Simulation summary

HSE predicts that a neutral Al vacancy (next to 6 Al, 6 Pt and 1 Rh) in RhPt3Al4 in R3 (32-atom cell, from the pure elements) (remark: doubtful: it includes the strain energy of another functional's geometry) has a formation energy E_f of 3.31 eV.
r²SCAN predicts that a neutral vacant O site (site 7 of 7) in Ta₂ThO₇ in P1̄ (40-atom supercell, referenced to the pure elements) has a formation energy E_f of 5.65 eV.
HSE predicts that a neutral Se vacancy (site 5 of 5) in NbMo3S3Se5 in Cm (24-atom cell, from the pure elements) (remark: doubtful: it includes the strain energy of another functional's geometry) has a formation energy E_f of 3.10 eV.
PET-MAD-S 1.6 (machine-learned potential) predicts that a neutral vacant Pd site (4-fold site) in AgPd₃La₂Ge₄ in P4̄m2 (30-atom supercell, referenced to the pure elements) has a formation energy E_f of 1.80 eV.
DFT-LDA predicts that a neutral vacant Ru site in IrRuY₄ in C2/c (24-atom supercell, referenced to the pure elements) (remark: doubtful: it includes the strain energy of another functional's geometry) has a formation energy E_f of 1.94 eV.
PET-OMAD-S (machine-learned potential) predicts that a neutral vacant Ga site (site 4 of 5) in Ga₅BAs₆ in Cm (72-atom supercell, referenced to the pure elements) has a formation energy E_f of 2.35 eV.
HSE predicts that a neutral S-on-Pt antisite defect (site 4 of 4) in Pt₄SSe₅Te₂ in P1 (24-atom supercell, referenced to the pure elements) (remark: doubtful: it includes the strain energy of another functional's geometry) has a formation energy E_f of 3.24 eV.
r²SCAN gives a neutral vacant Ge site in Zn₄Ba₃Ge₂ in C2/m (27-atom supercell, referenced to the pure elements) a formation energy E_f of 1.93 eV.
r2SCAN+rVV10 gives the neutral Te self-interstitial in Zn₇MgSe₂Te₆ in P1 (32-atom supercell, referenced to the pure elements) a formation energy E_f of 2.25 eV.
MACE-MPA-0 (machine-learned potential) predicts that a neutral vacant Al site in AlGaZr₄ in P4/mcc (24-atom supercell, referenced to the pure elements) has a formation energy E_f of 2.48 eV.
PET-OMat-S (machine-learned potential) gives a neutral In-on-Au antisite defect in In₂AuBaGe in I4mm (25-atom supercell, referenced to the pure elements) a formation energy E_f of 1.05 eV.
OFR2 gives a neutral vacant Nb site in WNb₃ in R3̄m (niobium-rich, 32 atoms/cell) (remark: doubtful: it includes the strain energy of another functional's geometry) a formation energy E_f of 3.15 eV.